DFT results

## tetragonal Ta2FeCu in P4/mmm, fixed Hf2FeCu cell
MACE-MPA-0 (machine-learned potential) results
second-order elastic constant C11: 105.5 GPa
second-order elastic constant C12: 90.81 GPa
second-order elastic constant C13: 103.5 GPa
second-order elastic constant C33: 107.4 GPa
second-order elastic constant C44: 32.32 GPa

## PtCd8 in I4/mmm
r²SCAN results
remark: doubtful: the cell is unstable against strain in DFT
second-order elastic constant C11: 66.22 GPa
second-order elastic constant C12: 87.83 GPa
second-order elastic constant C13: 58.47 GPa
second-order elastic constant C33: 97.55 GPa
second-order elastic constant C44: -8.75 GPa